When monoclinic Pb3ZnSn2S6 (C2/m, #12) is calculated with PBEsol+U, the calculated E_g is 0.37 eV.
We ran PET-OMAD-S (machine-learned potential) on rhombohedral Be2Zn3S4Te (R3m, #160) and found that its volume per atom is 18.8 Å³ per atom.
When orthorhombic PtNi3Ge2Si2 (Amm2, #38) is calculated with PBEsol, the lowest q = 0 optical phonon frequency ν_opt (minus sign if imaginary) is 89.81 cm^-1, the electron-phonon coupling strength λ is 0.293 and the electron MFP at room temperature is 10.34 nm.
We ran OFR2 on ZnTl2Cl2 (I4/mmm) and found that its calculated minimum direct band gap is 2.354 eV.
We ran r²SCAN+rVV10 on orthorhombic Pb2SrS3 (Immm, #71) and found that its hole effective mass (harmonic mean over directions) is 0.274 m₀.
We ran DSH+SOC on monoclinic HfTiRuPtSb2 (Cc, #9) (ε_[010] = +2.4%, uniaxial) and found that its calculated minimum direct band gap is 1.392 eV.
When trigonal MgTlBiCl6 (P312, #149) (-1.2% equibiaxial strain in (11-20)) is calculated with N12, the average ε_∞ is 3.309 and the directionally averaged long-wavelength refractive index is 1.819.
We ran HSE06+D3(BJ) on monoclinic bismuth sulfoiodide (C2/m, #12) and found that its lowest q = 0 optical phonon frequency ν_opt (minus sign if imaginary) is 41.34 cm^-1.
When monoclinic YLuTa2O8 (C2, #5) is calculated with PBEsol, the lowest q = 0 optical phonon frequency ν_opt (minus sign if imaginary) is 107.5 cm^-1, the average ε_∞ is 4.760 and the directionally averaged long-wavelength refractive index is 2.182.
We ran MS2 on cubic copper(II) hexafluorotitanate (Fm-3m, #225) and found that its electronic density of states near the Fermi level (within about 0.2 eV) is 0.471 states/eV per atom, its near-E_F spin polarization is -100 % and its highest spin moment of any atom is 0.834 μ_B.
We ran r²SCAN+rVV10 on CsTaTeO6 (P312) and found that its volume per atom is 17.9 Å³ per atom.
We ran rVV10 on monoclinic Ga4Ge4TeS3 (Pm, #6) and found that its average distance from Te to its 3 nearest neighbors is 2.684 Å and its average distance from S to its 3 nearest neighbors is 2.445 Å.